Simulation summary

Calculations on MoS10Sn4 (space group P-3m1) with r²SCAN+rVV10 (remark: doubtful: it includes the strain energy of another functional's geometry) yield a ΔEf of -0.6 eV per atom.

With TM, we obtain for MoSi2Ta3 (space group Fmm2) (remark: doubtful: it includes the strain energy of another functional's geometry) a ΔEf of -0.6 eV per atom.